First-principles data

Formula	Space group	Method	Result
PtNb8S20	C2/m	r²SCAN+rVV10	average Bader volume of Pt 18.9 Å3; average Bader volume of Nb 12.2 Å3; average Bader volume of S 22.9 Å3
tetragonal Sc-Mg-Zr compound Sc$_2$Mg$_3$Zr	P4/mmm	r²SCAN	real part of the dielectric function at 633 nm -2.2; ε$_2$ at 633 nm 24
tetragonal Ca-Rh-Sn compound CaRhSn$_3$	I4mm	r²SCAN	density of states at the Fermi level 0.36 per eV per atom
tetragonal strontium palladium indium germanide (SrPdIn$_2$Ge)	I4mm	r²SCAN	ħω_p 5.08 eV; root mean square (RMS) electron velocity on the Fermi surface 8.27 ×10⁵ m/s; resistivity–mean free path product (ρλ) 16.0 ×10⁻¹⁶ Ω m²; plasma frequency along the direction where it is lowest 4.92 eV; maximum plasma frequency 5.16 eV; product of resistivity and electron mean free path along the most favourable axis 15.9 ×10⁻¹⁶ Ω m²
tetragonal Sr-Au-In-Sn compound Sr$_2$Au$_4$InSn$_3$	P$\bar{4}$m2	r²SCAN	V/N 25.0 Å3/atom
VCrPt2	P4/mmm	r²SCAN	zz component of the V electric-field-gradient tensor in its principal axis system 1.91 ×10²¹ V/m²; vanadium electric field gradient (EFG) asymmetry parameter 0.00; magnitude of C$_Q$(V) 2.40 MHz; highest V NQR frequency 0.515 MHz; zz component of the Cr electric-field-gradient tensor in its principal axis system 0.49 ×10²¹ V/m²; chromium electric field gradient (EFG) asymmetry parameter 0.00
In4GeSb2Te	I-42m	r²SCAN	r2SCAN-calculated gap in the absence of spin-orbit effects 0.16 eV
rhombohedral barium platinum silicide (Ba$_8$Pt$_3$Si$_{43}$)	R32	r²SCAN	formation enthalpy -0.31 eV per atom
monoclinic cesium rubidium indium iodide (Cs$_2$Rb$_3$InI$_6$)	C2/m	r²SCAN+rVV10	zz component of the Cs electric-field-gradient tensor in its principal axis system 0.22 ×10²¹ V/m²; cesium electric field gradient (EFG) asymmetry parameter 0.82; magnitude of C$_Q$(Cs) 0.018 MHz; highest Cs NQR frequency 0.004 MHz; zz component of the In electric-field-gradient tensor in its principal axis system -0.59 ×10²¹ V/m²; indium electric field gradient (EFG) asymmetry parameter 0.22
tetragonal Ca-Ir-Zn compound CaIr$_2$Zn$_9$	I4$_1$/amd	r²SCAN	average Bader volume of Ca 14.4 Å3; average Bader volume of Ir 22.1 Å3; average Bader volume of Zn 14.4 Å3
monoclinic CLa$_2$Ru$_2$Si$_2$	C2/m	r²SCAN	K$_0$ 106 GPa
rhombohedral thallium neptunium tungsten oxide (Tl$_2$NpW$_3$O$_{12}$)	R$\bar{3}$m	r²SCAN+U	computed band gap 1.74 eV
triclinic NH$_4$Fe(SO$_4$)$_2$·2H$_2$O	P1	r²SCAN+U+rVV10	nearest-neighbour H–O distance 0.97 angstrom; nearest-neighbour N–H distance 1.02 angstrom; nearest-neighbour S–O distance 1.44 angstrom; nearest-neighbour Fe–O distance 1.98 angstrom
rhombohedral Sr-La-Pd compound Sr$_3$LaPd$_8$	R3m	r²SCAN	rigidity modulus 31.8 GPa; elastic modulus (E) 85.9 GPa; Poisson's ratio 0.35; ρ$_{calc}$ 8.60 g/cm3; K 95.3 GPa; A^U 0.49
cubic Rh-Ir-Cu-Ga compound RhIrCuGa	F$\bar{4}$3m	r²SCAN	CIE L* 78; CIELAB a* 1; CIELAB yellow-blue coordinate b* 3; C* 3
tetragonal Y-Pd-Bi compound YPd$_7$Bi$_2$	I4/mmm	r²SCAN	real part of the dielectric function at 633 nm 1.8; ε$_2$ at 633 nm 25